Task: estimate the r²SCAN result for UCr2O6(2-1-12) [P-31m, no. 162].
Answer: E_surf 1.5 J/m^2

Q: What does r²SCAN give for Na2Sb4O11(10-11) [R-3c, no. 167]?
A: The E_surf is 1.4 J/m^2.

Task: estimate the r²SCAN+U result for MnZnSi2O6(13-1) [C2/c, no. 15].
Answer: E_surf 1.1 J/m^2

Q: What does r²SCAN give for the (101) surface of Ca2HgZnS4 [I-42m]?
A: The E_surf is 0.4 J/m^2.

Q: What does r²SCAN give for Co3Fe8TiHo(112) [Imm2, no. 44]?
A: The E_surf is 2.3 J/m^2.

Q: What does r²SCAN give for Nb12O29(20-1) [C2/m, no. 12]?
A: The E_surf is 0.8 J/m^2.

Q: What does r²SCAN give for CoFe4Si(102) [P4/mmm, no. 123]?
A: The E_surf is 2.4 J/m^2.

Task: estimate the r²SCAN result for the (311) surface of Heusler Co2MnSb [Fm-3m].
Answer: E_surf 1.9 J/m^2

Q: What does r²SCAN give for double perovskite La2LiSbO6(10-2)?
A: The E_surf is 1.1 J/m^2.

Q: What does r²SCAN give for Rh6Ba5O18(110) [Im-3, no. 204]?
A: The E_surf is 0.7 J/m^2.

Task: estimate the r²SCAN+rVV10 result for the (001) surface of Ni6SbTe2 [I-4m2] (no spin).
Answer: E_surf 0.3 J/m^2

Task: estimate the r²SCAN result for Rh4RuLa2B4(133) [Fmmm, no. 69].
Answer: E_surf 1.9 J/m^2

Q: What does PBEsol give for the (20-1) surface of Pd3AgBi [P21/m]?
A: The E_surf is 1.1 J/m^2.

Q: What does r²SCAN give for the (101) surface of ZnBe2Te3 [Cc]?
A: The E_surf is 0.4 J/m^2.

Task: estimate the r²SCAN result for PtCo7(331) [Fm-3m, no. 225].
Answer: E_surf 2.4 J/m^2

Task: estimate the r²SCAN result for Os2Ni5(110) [C2/c, no. 15] (ISPIN = 1).
Answer: E_surf 2.7 J/m^2

Task: estimate the r²SCAN result for Nb3Ba2KO9(01-11) [P-3m1, no. 164].
Answer: E_surf 1.1 J/m^2

Task: estimate the r²SCAN+rVV10 result for CuRbBr2(131) [C2/c, no. 15].
Answer: E_surf 0.2 J/m^2

Task: estimate the r²SCAN result for Ca2GeO4(130) [Cmc21, no. 36].
Answer: E_surf 0.6 J/m^2

Q: What does PBEsol give for NbZrN(210) [P4/nmm, no. 129]?
A: The E_surf is 2.3 J/m^2.

Q: What does r²SCAN give for SnPd2Ba(001) [Pmmn, no. 59]?
A: The E_surf is 0.5 J/m^2.

Task: estimate the r²SCAN result for Co3VNb2(11-21) [P63/mmc, no. 194].
Answer: E_surf 3.0 J/m^2

Q: What does r²SCAN+rVV10 give for the (001) surface of ZrRhCu2 [I4/mmm]?
A: The E_surf is 2.3 J/m^2.

Task: estimate the r²SCAN+rVV10 result for the (211) surface of chalcopyrite ZnSnP2 [I-42d].
Answer: E_surf 1.0 J/m^2

Q: What does r²SCAN give for SnCo4Mn3(110) [I4/mmm, no. 139]?
A: The E_surf is 1.9 J/m^2.

Q: What does r²SCAN give for Tl2SeBr2Cl4(301) [I4/m, no. 87]?
A: The E_surf is 0.1 J/m^2.

Task: estimate the r²SCAN+rVV10 result for the (001) surface of BaPbCl2F2 [P4mm].
Answer: E_surf 0.3 J/m^2

Task: estimate the r²SCAN result for CoTc2(151) [Cmcm, no. 63].
Answer: E_surf 2.8 J/m^2

Q: What does r²SCAN give for Ga2Zn3CdAg2S8(010) [P1, no. 1]?
A: The E_surf is 0.4 J/m^2.

Q: What does r²SCAN+rVV10 give for Zn2MgSe3(101) [Cc, no. 9]?
A: The E_surf is 0.6 J/m^2.

Task: estimate the r²SCAN result for HfSiS(001) [P4/nmm, no. 129].
Answer: E_surf 0.4 J/m^2

Q: What does r²SCAN give for the (112) surface of Ag2BeSiS4 [I-4]?
A: The E_surf is 0.6 J/m^2.